Task: estimate the r2SCAN + spin-orbit coupling result for holes in Ca2ZnN2 (space group I4/mmm) (remark: The undoped crystal's own electrons and holes change the coefficient by 10 μV/K or more up to 10¹⁹ per cm³ at 900 K, and the second set's often at heavier doping and lower temperature too. Those values hang on the gap, and on giving electrons and holes the same relaxation time. r2SCAN usually makes a gap too narrow. HSE06 gives these bands a gap of 1.63 eV).
Answer: Seebeck coefficient S at T = 900 K and doping concentration 1e+18 cm⁻³ 300 μV K⁻¹, Seebeck coefficient S at T = 900 K and doping concentration 1e+19 cm⁻³ 522 μV K⁻¹, Seebeck coefficient S at T = 900 K and doping concentration 1e+20 cm⁻³ 338 μV K⁻¹ and Seebeck coefficient S at T = 900 K and doping concentration 1e+21 cm⁻³ 149 μV K⁻¹

Q: What does r2SCAN + spin-orbit coupling give for valence-band holes in SrZr(AsO₄)₂ (space group C2/m)?
A: The Seebeck coefficient S at room temperature and doping concentration 1e+18 cm⁻³ is 752 μV K⁻¹, the Seebeck coefficient S at room temperature and doping concentration 1e+19 cm⁻³ is 553 μV K⁻¹, the Seebeck coefficient S at room temperature and doping concentration 1e+20 cm⁻³ is 356 μV K⁻¹ and the Seebeck coefficient S at room temperature and doping concentration 1e+21 cm⁻³ is 159 μV K⁻¹.

Q: What does r2SCAN give for Sr₂B₂O₅ (space group P2₁/c) (at 300 K)?
A: The ω at 50% κ_ph accumulation is 45 1/cm and the ω at 90% κ_ph accumulation is 114 1/cm.

Q: What does HSE06 + spin-orbit coupling give for electrons in CdZnSe2 (space group I-42d)?
A: The Seebeck coefficient S at room temperature and doping concentration 1e+18 cm⁻³ is -231 μV K⁻¹, the Seebeck coefficient S at room temperature and doping concentration 1e+19 cm⁻³ is -80 μV K⁻¹ and the Seebeck coefficient S at room temperature and doping concentration 1e+20 cm⁻³ is -22 μV K⁻¹.

Task: estimate the r2SCAN result for DyVO4 (space group I41/a).
Answer: square root of the per-axis mean-square displacement (MSD) of Dy at 0 K 0.030 Å, square root of the per-axis mean-square displacement (MSD) of V at 0 K 0.036 Å and square root of the per-axis mean-square displacement (MSD) of O at 0 K 0.056 Å

Q: What does r2SCAN + spin-orbit coupling give for holes in HfP2O6F2 (space group P-3m1)?
A: The Seebeck coefficient S at room temperature and doping concentration 1e+18 cm⁻³ is 653 μV K⁻¹, the Seebeck coefficient S at room temperature and doping concentration 1e+19 cm⁻³ is 455 μV K⁻¹, the Seebeck coefficient S at room temperature and doping concentration 1e+20 cm⁻³ is 258 μV K⁻¹ and the Seebeck coefficient S at room temperature and doping concentration 1e+21 cm⁻³ is 78 μV K⁻¹.

Q: What does HSE06 + spin-orbit coupling give for valence-band holes in Zn₃BeTe₄ (space group P4̄3m)?
A: The Seebeck coefficient S at T = 900 K and doping concentration 1e+18 cm⁻³ is 610 μV K⁻¹, the Seebeck coefficient S at T = 900 K and doping concentration 1e+19 cm⁻³ is 412 μV K⁻¹, the Seebeck coefficient S at T = 900 K and doping concentration 1e+20 cm⁻³ is 223 μV K⁻¹ and the Seebeck coefficient S at T = 900 K and doping concentration 1e+21 cm⁻³ is 85 μV K⁻¹.

Q: What does r2SCAN give for ScCuSi (space group P6̄2m)?
A: The axial strain ε_a (%) at a volume strain of 1% is 0.36 and the Δc/c_0 in percent at a ΔV/V_0 of 1% is 0.27.

Task: estimate the r2SCAN result for Er₂O₂Se (space group P3̄m1) (at 600 K).
Answer: a-axis lattice thermal conductivity 8.1 W/m-K, κ_L,b 8.1 W/m-K and lattice thermal conductivity along the c axis 5.0 W/m-K

Task: estimate the r2SCAN + spin-orbit coupling result for rhombohedral Sb₂Se₃ (remark: The undoped crystal's own electrons and holes change the coefficient by 10 μV/K or more up to 10¹⁸ per cm³ at 300 K, up to 10¹⁹ at 600 K and up to 10²⁰ at 900 K, and the second set's often at heavier doping and lower temperature too. Those values hang on the gap, and on giving electrons and holes the same relaxation time. r2SCAN usually makes a gap too narrow. HSE06 gives these bands a gap of 0.19 eV).
Answer: n_i(300 K) 2.8e+17 per cm³, n_i(600 K) 2.6e+18 per cm³ and n_i(900 K) 1.1e+19 per cm³

Task: estimate the r2SCAN result for LiCdBO₃ (space group P6̄) (remark: signs depend on the cell's orientation).
Answer: r11 Pockels coefficient -1.40 pm/V and r22 Pockels coefficient 0.03 pm/V

Q: What does HSE06 + spin-orbit coupling give for valence-band holes in ZnIn₂SeS₃ (space group P1)?
A: The Seebeck coefficient S at room temperature and doping concentration 1e+18 cm⁻³ is 477 μV K⁻¹, the Seebeck coefficient S at room temperature and doping concentration 1e+19 cm⁻³ is 286 μV K⁻¹, the Seebeck coefficient S at room temperature and doping concentration 1e+20 cm⁻³ is 132 μV K⁻¹ and the Seebeck coefficient S at room temperature and doping concentration 1e+21 cm⁻³ is 62 μV K⁻¹.

Q: What does r2SCAN+U give for LiCeP₄O₁₂ (space group C2/c) (remark: without LO-TO splitting)?
A: The top zone-centre optical mode is 1310 1/cm.

Task: estimate the r2SCAN and r2SCAN+rVV10 result for Sr₃In₂P₄ (space group Pnnm).
Answer: electronic contribution to the dielectric constant 8.45, ionic dielectric constant 7.20, n 2.91, linear birefringence 0.180, below-bandgap Fresnel reflectance 0.238 and electronic contribution to the polarizability 40.8 Å³ per formula unit

Task: estimate the r2SCAN+U result for AlVO₃ (space group P1̄).
Answer: average on-site force constant of Al 302 N/m, average on-site force constant of V 316 N/m and average on-site force constant of O 250 N/m

Task: estimate the HSE06 result for CB electrons in Li₃NdSb₂ (space group P3̄m1).
Answer: maximum power factor divided by relaxation time at room temperature 9.9 ×10¹⁰ W/(m K² s), maximum power factor divided by relaxation time at 600 K 31 ×10¹⁰ W/(m K² s) and maximum power factor divided by relaxation time at 900 K 61 ×10¹⁰ W/(m K² s)

Q: What does r2SCAN give for ZnAl2Se4 (space group I-4)?
A: The mean linear expansion coefficient α at 100 K is 4.5 10⁻⁶/K, the mean linear expansion coefficient α at 200 K is 7.1 10⁻⁶/K, the mean linear expansion coefficient α at room temperature is 8.0 10⁻⁶/K, the mean linear expansion coefficient α at 400 K is 8.4 10⁻⁶/K, the mean linear expansion coefficient α at 500 K is 8.6 10⁻⁶/K and the mean linear expansion coefficient α at 700 K is 8.7 10⁻⁶/K.

Task: estimate the r2SCAN+rVV10 result for Ag₄HfTe₄ (space group I4̄2m).
Answer: square root of the per-axis mean-square displacement (MSD) of Ag at 298 K 0.172 Å, square root of the per-axis mean-square displacement (MSD) of Hf at 298 K 0.102 Å and square root of the per-axis mean-square displacement (MSD) of Te at 298 K 0.144 Å

Task: estimate the r2SCAN result for Ca2RuH6 (space group Fm-3m).
Answer: maximum phonon frequency 1860 1/cm, phonon band center 778 1/cm, Debye temperature from the mean lattice vibrational frequency 1493 K, widest gap in the phonon density of states 661 1/cm, zero-point vibrational energy 144.7 meV per atom and constant-volume specific heat (Cv, 298 K) 0.579 J/(g K)

Q: What does r2SCAN+rVV10 and r2SCAN give for BaS₂ (space group C2/c)?
A: The frequency of the most intense Raman mode is 471 1/cm, the percent area of the most intense Raman band is 51, the Raman efficiency of the strongest peak is 3400 ×10⁻⁹ per cm per sr, the Raman efficiency summed over all modes is 6700 ×10⁻⁹ per cm per sr and the average high-frequency dielectric constant ε_∞ is 4.71.

Task: estimate the r2SCAN result for BaBiO₂I (space group Cmcm) (at 300 K).
Answer: median heat-carrier MFP 19 nm, thermal-conductivity-weighted median phonon group velocity 1.6 km/s and median lifetime of the phonons responsible for heat conduction 13 ps

Q: What does r2SCAN+rVV10 give for MgPSe₂S (space group C2/m) (at 600 K)?
A: The lattice contribution to the thermal conductivity is 2.6 W/m-K, the isotope-pure lattice thermal conductivity (LTC) is 2.6 W/m-K, the lattice thermal conductivity at a crystallite size of 100 nm is 1.9 W/m-K, the lattice component of thermal diffusivity is 1.5 mm²/s, the C_V per unit volume is 1.74 MJ/(m³ K) and the heat-capacity-weighted anharmonic linewidth (% of frequency) is 3.9.

Task: estimate the r2SCAN result for La₂MgRuO₆ (space group R3̄).
Answer: rms thermal displacement of La atoms parallel to c at 298 K 0.083 Å, rms vibrational amplitude of lanthanum in a direction perpendicular to c at 298 K 0.076 Å, rms thermal displacement of Mg atoms parallel to c at 298 K 0.067 Å, rms vibrational amplitude of magnesium in a direction perpendicular to c at 298 K 0.069 Å, rms thermal displacement of Ru atoms parallel to c at 298 K 0.056 Å and rms vibrational amplitude of ruthenium in a direction perpendicular to c at 298 K 0.056 Å

Q: What does r2SCAN+rVV10 and r2SCAN give for SrAg₂SiSe₃S (space group P1) (remark: signs depend on the cell's orientation)?
A: The piezoelectric modulus d31 is 0.7 pC/N, the piezoelectric modulus d32 is -2.2 pC/N, the piezoelectric modulus d33 is 0.9 pC/N, the piezoelectric modulus d34 is -1.2 pC/N, the piezoelectric modulus d35 is 9.7 pC/N and the piezoelectric modulus d36 is 4.9 pC/N.

Q: What does r2SCAN give for BeSiAsP (space group I212121)?
A: The electron Fröhlich parameter α_e is 0.107, the polaron binding energy for electrons is 6.4 meV, the electron polaron effective mass is 0.36 m_0, the Fröhlich electron-phonon coupling parameter for holes is 0.126, the polaron binding energy E_p (holes) is 7.6 meV and the polaron mass for holes is 0.50 m_0.

Task: estimate the r2SCAN result for Sc₂Al (space group P6₃/mmc).
Answer: F_vib including zero-point energy at 50 K 35 meV per atom, F_vib including zero-point energy at 100 K 33 meV per atom, F_vib including zero-point energy at 200 K 17 meV per atom, F_vib including zero-point energy at 298 K -9 meV per atom, F_vib including zero-point energy at 600 K -131 meV per atom and F_vib including zero-point energy at 1000 K -353 meV per atom

Q: What does r2SCAN + spin-orbit coupling give for BeCdSi₂As₄ (space group I4̄)?
A: The undoped conductivity σ along lattice vector a divided by scattering time τ at 900 K is 0.0024 ×10¹⁸ per Ω m s and the undoped electrical conductivity over relaxation time along the c axis at 900 K is 0.0022 ×10¹⁸ per Ω m s.

Q: What does r2SCAN give for Ca4CeN4 (space group C2/m) (at 600 K)?
A: The force from third-order IFCs as % of that from second-order IFCs at classical thermal displacements is 21, the percentage of the inverse lifetime of heat-carrying phonons due to four-phonon collisions is 12 and the coherences' conductivity κ_C as a percentage of total lattice thermal conductivity is 21.

Q: What does r2SCAN give for HfTi7N8 (space group Fm-3m) (remark: without LO-TO splitting)?
A: The top zone-centre optical mode is 668 1/cm.

Q: What does r2SCAN+U and HSE06 give for AgCuCr₂O₄ (space group P6̄m2)?
A: The maximum longitudinal piezoelectric coefficient e_33* is 0.00 C/m², the maximum longitudinal piezoelectric strain constant is 0.0 pC/N, the largest piezoelectric shear constant d is 0.0 pC/N, the absolute value of the hydrostatic piezoelectric modulus d_h is 0.0 pC/N, the maximum longitudinal piezoelectric voltage coefficient is 0.2 mV m/N and the maximum piezoelectric coupling k² for the thickness mode is 0.0 %.

Q: What does r2SCAN + spin-orbit coupling give for valence-band holes in alpha-PbO2-type GeO₂?
A: The Seebeck coefficient S at T = 900 K and doping concentration 1e+18 cm⁻³ is 898 μV K⁻¹, the Seebeck coefficient S at T = 900 K and doping concentration 1e+19 cm⁻³ is 700 μV K⁻¹, the Seebeck coefficient S at T = 900 K and doping concentration 1e+20 cm⁻³ is 502 μV K⁻¹ and the Seebeck coefficient S at T = 900 K and doping concentration 1e+21 cm⁻³ is 308 μV K⁻¹.

Task: estimate the r2SCAN+U result for MgScMoO₄ (space group Imma) (remark: without LO-TO splitting).
Answer: top zone-centre optical mode 629 1/cm